DFT results

With SevenNet-0 (machine-learned potential), we obtain for CaMgO₂S₂Zn₂ (space group #156) (2 + 2 superlattice) a formation energy of -1.69 eV/atom. With PBEsol, we obtain for C₃MgZn (space group #10) (1 + 1 superlattice) a formation energy of 0.42 eV/atom. With PBEsol, we obtain for SrLu2H8 (space group P4/mmm) a formation energy of -0.40 eV/atom. With PBEsol, we obtain for BiLuO₄ (space group #15) a formation energy of -2.05 eV/atom. Calculations on AlAu₂Ga₄InLa₂ (space group #25) (2 + 2 superlattice) with r²SCAN yield a formation energy of -0.71 eV/atom. With LDA, we obtain for BaMgO₄ (space group #5) (remark: doubtful: it includes the strain energy of another functional's geometry) a formation energy of -2.05 eV/atom. As measured, Al3Ti (I4/mmm) has a formation enthalpy of -34 kcal/mol, or -0.369 eV/atom. Calculations on L12 Al₃Ti (space group #221) with PBEsol yield a formation energy of -0.38 eV/atom. Calculations on NbNiPt (space group #47) (1 + 1 superlattice) with SevenNet-0 (machine-learned potential) yield a formation energy of -0.46 eV/atom. With TPSS, we obtain for HfZrCuAgSn4 (space group Pmm2) (1 + 1 superlattice) (remark: doubtful: it includes the strain energy of another functional's geometry) a formation energy of -0.30 eV/atom. With LDA, we obtain for CdPbP2 (space group I-42d) (remark: doubtful: it includes the strain energy of another functional's geometry) a formation energy of 0.11 eV/atom. Calculations on AlSnTi₆ (space group #187) (1 + 1 superlattice) with HSE06 yield a formation energy of -0.30 eV/atom. With PBEsol, we obtain for GeSiY (space group #119) (1 + 1 superlattice) a formation energy of -0.60 eV/atom. With SOGGA, we obtain for AgAsIn₃SbSe₂ (space group #25) (3 + 3 superlattice) a formation energy of -0.18 eV/atom. Calculations on VAgAu (space group C2/m) (2 + 2 superlattice) with PET-OMAD-S (machine-learned potential) yield a formation energy of 0.14 eV/atom. Calculations on MgN₂Si (space group #8) with PET-OMAD-S+D3(BJ) (machine-learned potential) yield a formation energy of -1.26 eV/atom. Calculations on FeHfNiZr (space group #38) with r²SCAN+rVV10 yield a formation energy of -0.16 eV/atom. With PET-OMat-S (machine-learned potential), we obtain for WAl5 (space group P6322) a formation energy of -0.15 eV/atom. With MS1, we obtain for AlPSbTl (space group #25) a formation energy of -0.05 eV/atom. Calculations on A15 InNb₃ with SevenNet-l3i5 (machine-learned potential) yield a formation energy of 0.01 eV/atom. With PET-MAD-S 1.6 (machine-learned potential), we obtain for AgAu₃Cu₃In (space group #187) (3 + 3 superlattice) a formation energy of 0.01 eV/atom. Calculations on Ir4Co3Ni3 (space group P4/mmm) (1 + 1 superlattice) with r²SCAN (remark: doubtful: it includes the strain energy of another functional's geometry) yield a formation energy of 0.09 eV/atom. With r²SCAN, we obtain for InSmTe₂ (space group #166) a formation energy of -1.12 eV/atom. Calculations on Fe3AlGe2 (space group P4/mmm) with RPA@r²SCAN yield a formation energy of -0.06 eV/atom. With r²SCAN, we obtain for AlMo₄N₂Ru (space group #187) (2 + 2 superlattice) a formation energy of -0.27 eV/atom.